First-principles data

[DFT-HSE06] chalcopyrite zinc tin arsenide, substitutional Ta impurity at the Sn site, on 1 of 8 sublattice sites: calculated electronic gap between occupied and empty levels = 0.339 eV, net spin magnetic moment per cell = 1 μ_B, largest local spin magnetic moment μ_spin = 0.595 μ_B
[DFT-r2SCAN] iridium monoboride (P-6m2), substitutional Cl impurity at the B site, on 1 of 18 sublattice sites: a = 3.095 Å, c = 2.722 Å, mean distance between the dopant and its 6 nearest neighbours = 2.526 Å, ΔV/V (per-atom volumes) = 4.943 %
[HLE17] Sc2InF7 (Cmmm), neutral F interstitial, 30-atom cell: net spin magnetic moment per cell = 1 μ_B, largest local spin magnetic moment μ_spin = 0.483 μ_B
[r2SCAN+D4] Na3Sr3Sb2Bi(10-10) surface (P-62m), t_film = 14.2 Å: VBM depth below vacuum = 2.88 eV
[DFT-PBEsol] Ge2Si7C(11-20) surface (R3m), t_film = 7.5 Å: γ_surf = 1.08 J/m2
[DFT-HSE06] Pb2CdSnTe4(11-20) surface (R3m), t_film = 4.5 Å: γ_surf = 0.11 J/m2
[DFT-HSE06] In4S3Se3(1 0 0) surface (C2), t_film = 19.6 Å: VBM depth below vacuum = 6.39 eV
[SevenNet-0 (machine-learned potential)] AlB2-type YB2 (P6/mmm), Re substituting for Y, 1 in 18: substitution energy = 1.41 eV